{"formula": "PbFe3(PO4)(SO4)(OH)6", "sg": "R3m", "xc": "r2SCAN+U", "E_form of the lowest-energy stoichiometric antisite pair [eV]": 3.81}
{"formula": "NdAsTe", "sg": "Pnma", "xc": "r2SCAN+rVV10", "E_form of the lowest-energy stoichiometric antisite pair [eV]": 1.10}
{"formula": "Ca3SbN", "sg": "Pm-3m", "case": "elements: metals", "xc": "r2SCANh", "E_form of the lowest-energy stoichiometric antisite pair [eV]": 8.66}
{"formula": "BaCu2O2", "sg": "I4_1/amd", "xc": "r²SCAN", "E_form of the lowest-energy stoichiometric antisite pair [eV]": 1.88}